First-principles data

Crystal, Case, Theory, Remark, Result
OH⁻-induced splitting of the Si–N bond of the water-solvated silicon nitride cluster Si(NH2)2(OH)-NH2, "3 added explicit waters, c(etchant) = 1 mol/L, along the associative path", DLPNO-CCSD(T)/CBS//B3LYP-D4 plus ωB97M-V/SMD solvation, this method missed its lab check; the change with temperature is unreliable; ωB97M-V's Si-N barriers are far below those from measured etch rates, "log10 of the Eyring rate per bond in s⁻¹ (80 °C, 1 mol/L of etchant) 1.0"
aqueous-phase scission of the silicon–germanium bond in SiH2F-GeH3 (a molecular model for SiGe) by the OH⁻ ion, "3 added explicit waters, c(etchant) = 1 mol/L, along the associative path", DLPNO-CCSD(T)/CBS//B3LYP-D4 plus ωB97M-V/SMD solvation, "this method missed its lab check; the change with temperature is unreliable; rough, as its top isn't a saddle; ωB97M-V's barriers for Ge and SiGe are far above those from measured etch rates", "log10 of the Eyring rate per bond in s⁻¹ (80 °C, 1 mol/L of etchant) 6.3"
silicon nitride wet-etch step in which aqueous HF with acetic acid breaks the Si-N bond of the model cluster Si(NH2)3-NH2, "associative mechanism, 3 additional explicit waters, preformed etchant complex at 1 mol/L", r2SCAN-D4/SMD//B3LYP-D4, this method missed its lab check; the change with temperature is unreliable; ωB97M-V's Si-N barriers are far below those from measured etch rates, "log10 of the Eyring rate per bond in s⁻¹ (80 °C, 1 mol/L of preassociated etchant) 7.2"
aqueous cleavage of the Si-H bond of SiH(SiH3)2-H (a cluster model of silicon) by F⁻ with NH4⁺, "associative mechanism, 3 additional explicit waters, preformed etchant complex at 1 mol/L", LC-ωPBE-D3(BJ)/SMD//B3LYP-D4, this method missed its lab check; the change with temperature is unreliable, "log10 of the Eyring rate per bond in s⁻¹ (80 °C, 1 mol/L of preassociated etchant) -4.1"